Li2CaLa3Co3Cu3 (C2) by optB88-vdW (remark: doubtful: it includes the strain energy of another functional's geometry) → energy of mixing from CaLaCoCu and LiLaCoCu in the Amm2 structure 12.62 meV/atom